Li2TaNbO6 (R3)
functional: DFT (PBEsol)
energy of mixing ΔE<sub>mix</sub> (reference states: LiNbO<sub>3</sub> and LiTaO<sub>3</sub>, both in space group R3c): 1.800 meV atom⁻¹